Simulation summary

According to SOGGA, WRh₃ (I4/mmm, No. 139) has a density of states within about 0.2 eV of the Fermi level of 0.725 states/eV per atom.
According to HSE06, the AgCu₆(110) surface (Immm, No. 71) (d_slab = 6.3 Å) has a density of states within about 0.2 eV of the Fermi level of 0.253 states/eV per atom.
According to r2SCAN, a (11-20) film of RuCu (about 8 Å thick) has a density of states within about 0.2 eV of the Fermi level of 1.218 states/eV per atom.
At the r2SCAN+D3(BJ)+SOC level, the MoIr₅Al₄(101) surface (P4/mmm, No. 123) (d_slab = 11.4 Å) shows a density of states within about 0.2 eV of the Fermi level of 0.343 states/eV per atom.